Simulation summary

ScVAs₂Br₂ (Pm) was studied in PBE+D3(BJ), where its average spacing between adjacent layers equals 6.098 Å. SrCa₃Pd₄In₂ (P1) was studied in PBEsol, where its electronic density of states near the Fermi level (within about 0.4 eV) equals 0.443 states/eV per atom and its mixing enthalpy with respect to C2/c Sr₂Pd₂In and C2/c Ca₂Pd₂In equals 5.556 meV per atom. A neutral Ti vacancy (next to 10 Al and 2 Ti) in Ti3Al5 (Pmmm) (32-atom cell, Al-rich) was studied in PBEsol, where its ΔEf equals 1.0 eV. Within PBE, Bi substituting for Ti (6-fold site) in TiO (P-62m) (1 in 18) is found to have an electronic density of states near the Fermi level (within about 0.4 eV) of 0.246 states/eV per atom. A neutral Snᵢ center in SnMoS₄ (P6̄m2) (supercell of 24 atoms) was studied in PBE, where its largest single-site spin moment (m_max) equals 0.001 Bohr magnetons. Within r2SCAN, a B_C center in TaNbC₂ (R3̄m) (1 in every 14 substituted) is found to have an electronic density of states near the Fermi level (within about 0.4 eV) of 0.316 states/eV per atom. Co₁₀AgPd₃ (Pm) was studied in LDA (remark: doubtful: it includes the strain energy of another functional's geometry), where its mixing enthalpy with respect to R3̄m Co₅Pd₂ and R3̄m Co₅Ag₂ equals 2.860 meV per atom. TiAl₃O₆ (R3) was studied in r2SCAN (remark: doubtful), where its electronic density of states near the Fermi level (within about 0.4 eV) equals 0.269 states/eV per atom and its degree of spin polarisation around EF equals 99.98 %. Within MACE-MPA-0 (machine-learned potential), a neutral Os-on-As antisite in LaOs4As12 (Im-3) (34-atom cell, from the pure elements) is found to have a ΔEf of 2.8 eV. Within PBE+D3(BJ), a neutral Pᵢ center in phosphorus (Cmce) (supercell of 24 atoms) is found to have a largest atomic shift in the host crystal of 0.536 Å. Within PBEsol, the (010) surface plane of orthorhombic dimolybdenum carbide (6.1 Å slab) (remark: doubtful: it includes the strain energy of another functional's geometry) is found to have a surface energy of 3.5 J m⁻². RuCoNiCu (I4̄m2) was studied in SevenNet-0 (machine-learned potential), where its G_Hill equals 40.59 GPa, its aggregate Young's modulus Y (VRH) equals 114.1 GPa, its C11 equals 234.4 GPa, its C12 equals 191.0 GPa, its C13 equals 186.8 GPa and its C33 equals 222.1 GPa. The (101̄0) surface plane of hcp aluminum (7.4 Å slab) was studied in PBEsol, where its mean nearest-neighbor separation equals 2.808 Å, its distance between the top and bottom atomic planes of the slab equals 5.560 Å and its min. internuclear distance equals 2.807 Å. Within LDA, a neutral S_Se center (site 1 of 3) in In₄Se₃S (P3m1) (32-site supercell, all Δμ = 0 relative to the elemental phases) (remark: doubtful: it includes the strain energy of another functional's geometry) is found to have a ΔEf of -0.2 eV. Within PBEsol, the (11-20) surface of Hg3Zn2SeTe4 (R3m) (4.4 Å film) is found to have a mean nearest-neighbor separation of 2.589 Å, a distance between the top and bottom atomic planes of the slab of 2.991 Å and a min. internuclear distance of 2.372 Å. Within PBEsol, the (100) surface plane of MgCuO₂ (Pmn2₁) (8.3 Å slab) is found to have a mean nearest-neighbor separation of 1.894 Å, a distance between the top and bottom atomic planes of the slab of 6.931 Å and a min. internuclear distance of 1.805 Å.